{"compound": "Mn2 Pd9 Rh1", "space_group": "No. 123", "method": "r2SCAN", "formation energy from the elements [eV per atom]": -0.22}
{"compound": "Ag1 As2 Ba1", "space_group": "No. 63", "method": "r2SCAN+rVV10", "formation energy from the elements [eV per atom]": -0.71}